First-principles data

* KVWO6 in No. 46: PBE+U ΔH_f -2.3 eV per atom
* VCu3 in No. 225: PET-OMat-S (machine-learned potential) lowest zone-centre optic mode frequency (negative when imaginary) 173.2 cm-1
* SrTiIrAl in F-43m: PET-OMat-S (machine-learned potential) atomic volume 18 Å3/atom
* C6H11AuCl2S3 in No. 19, +2% uniaxial deformation along [001], cell otherwise fixed: r2SCAN+D3(BJ) average electron effective mass 2.51 m0
* Sc4InC2Pb in No. 187: HSE (remark: without LO-TO splitting) top zone-centre optical mode 572 cm-1
* Li2HgSiS3Se in No. 9: vdW-DF-C09 (remark: doubtful: it includes the strain energy of another functional's geometry) ΔH_f -0.9 eV per atom
* ordered Cs0.5Rb0.5F2 in No. 141: GGA-PBEsol (remark: doubtful) average electron effective mass 3.65 m0
* ordered MgS0.25Te0.75 in No. 160: LDA orientationally averaged effective hole mass (harmonic average) 0.465 m0
* NiRhPdGa in No. 216: r²SCAN ΔH_f -0.4 eV per atom
* In3PAsSb in No. 6, biaxially strained by -1% in the (001) plane: GGA-PBEsol energy difference ΔE with respect to the unstrained lattice 2.053 meV per atom, mean in-plane normal stress in the tension-positive convention -1.125 GPa
* CaSbO3 in No. 148, +3% shear deformation between [11-20] and [0001]: GGA-PBEsol optical absorption threshold at 10 per micron 2.024 eV, reflectance (589 nm) 30.83 %, index of refraction at 589 nm 3.320, optical extinction coefficient at a wavelength of 589 nm 0.732, index of refraction at 193 nm 2.068, optical extinction coefficient at a wavelength of 193 nm 1.103
* Mg2Sc2Pd3Pt9 in I4/mmm: optB88-vdW mean density of states in a window of roughly ±0.4 eV centred on E_F 0.794 states/eV per atom
* RhCoAl2 in No. 123, P4/mmm ordering, 33% unlike pairs: RPA@r2SCAN (remark: doubtful: it includes the strain energy of another functional's geometry) relative energy E_rel (reference: Fm-3m ordering) -37.74 meV per atom
* VPdSi in No. 62: MACE-MPA-0 (machine-learned potential) ΔH_f -0.5 eV per atom
* LiLa2NbO6 in R3: PBE0 calculated bandgap 6.1 eV
* CoPt3 in Pm-3m: r2SCAN+SOC magnitude of the largest atomic orbital magnetic moment 0.082 μ_B
* β-Cr2N in P-31m: GGA-PBEsol stiffness matrix element C33 446.7 GPa, stiffness matrix element C44 183.2 GPa, Poisson's ratio ν_H in the Hill approximation 0.286, v_L (polycrystal) 8.667 km/s, S-wave velocity of the polycrystalline material 4.741 km/s, elastic Debye temperature θ_D 747.4 K
* Rb2SiH6 in No. 225, biaxially strained by -1% in the (111) plane: HSE atomic volume 15 Å3/atom
* CrNi3 in No. 47: TASK calculated bandgap 0.0 eV
* CdGeP2 in No. 8: LDA mean density of states in a window of roughly ±0.4 eV centred on E_F 0.261 states/eV per atom
* Ga5AlAs4Sb2 in No. 156: N12 ΔH_f -0.2 eV per atom
* PdPt4 in No. 12, -1% uniaxial strain parallel to [010]: EAM (force field) atomic volume 15 Å3/atom
* Ir2Ni in No. 12: GGA-PBEsol atomic volume 13 Å3/atom
* Hf3Zr3FeBi2 in No. 189: LDA mean density of states in a window of roughly ±0.2 eV centred on E_F 0.955 states/eV per atom
* CdHfF6 in No. 123, biaxially strained by -2.25% in the (001) plane: SevenNet-0+D3(BJ) (machine-learned potential) energy difference ΔE with respect to the unstrained lattice 14.96 meV per atom, mean in-plane normal stress in the tension-positive convention -5.373 GPa
* TiNbRh6Ga4 in No. 65: r²SCAN atomic volume 14 Å3/atom
* ordered PbGe0.5Si0.5P2 in No. 82, at the lattice parameters of Hg2GeSiP4: SCAN+rVV10 mean density of states in a window of roughly ±0.2 eV centred on E_F 0.274 states/eV per atom
* Cr2Cu5Ni in I4/mmm: PET-OMat-S (machine-learned potential) VRH shear modulus G 42.73 GPa, E_VRH 115.1 GPa, stiffness matrix element C11 201.6 GPa, stiffness matrix element C12 58.52 GPa, stiffness matrix element C13 113.0 GPa, stiffness matrix element C33 156.1 GPa
* Nb4W5 in No. 12: PET-OMat-S (machine-learned potential) (remark: without LO-TO splitting) top zone-centre optical mode 245 cm-1
* KAgO2 in No. 47: AM05 calculated lowest direct band-gap energy E_dir 0.928 eV
* Al2Ga3N3As2 in No. 5, biaxially strained by -3% in the (001) plane: HSE calculated bandgap 1.5 eV
* Eu2ZnH6 in P-3m1: GGA-PBEsol bulk elastic modulus 64 GPa